First-principles data

## reaction RuCp2* + H* → Ru(Cp)* + CpH* on Ru(0001)
optB88-vdW//rev-vdW-DF2 results
remark: the same calculation in rev-vdW-DF2 missed its lab check; the path may rise further; only an estimate, as no saddle converged
E_act vs. separately adsorbed reactants: 0.80 eV

## the reaction BCl* + H* → HCl* + B* on Mo(110)
RPBE//rev-vdW-DF2 results
remark: probably too high; only an estimate, as no saddle converged; the top lies below the separated reactants or products
E_act vs. separately adsorbed reactants: 1.72 eV